{"formula": "dimerized Si(100)-(2×1) with one terminal Si-H bond per dimer atom", "case": "etch step F2(g) → F (on a further Si and a further Si) + F (on a further Si), with the surface's Si-Si and Si-Si parted (the first reaction of F2 near the Si-O back bond of (*O)2(*SiH)SiH; O inserted in two of its back bonds), supercell cross-section 1.18 nm²", "xc": "HSE06-D3(BJ)//r2SCAN+rVV10", "remark": "its k-points omit Γ, so the gap may be too wide", "theoretical thin-slab bandgap (before the etch step, surface states included) [eV]": 2.23, "E_HOMO (slab, before reaction, vs. vacuum) [eV]": -5.53, "lowest unoccupied level of the slab relative to the vacuum level before reaction [eV]": -3.29, "theoretical thin-slab band gap including surface states with the products adsorbed [eV]": 1.46}
{"formula": "hydroxylated (101) face of α-cristobalite (SiO2) bearing 4.9 Q³ silanols per nm²", "case": "etch step (*O)3SiF + H2S(g) → (*O)2SiF(SH) + *OH (H2S breaking the Si-O back bond), supercell cross-section 1.63 nm²", "xc": "HSE06-D3(BJ)//r2SCAN+rVV10", "theoretical thin-slab bandgap (before the etch step, surface states included) [eV]": 7.76, "E_HOMO (slab, before reaction, vs. vacuum) [eV]": -9.13, "lowest unoccupied level of the slab relative to the vacuum level before reaction [eV]": -1.37, "theoretical gap between the highest occupied and lowest unoccupied levels of the thin slab at the TS, including surface states [eV]": 6.08, "theoretical thin-slab band gap including surface states with the products adsorbed [eV]": 6.57}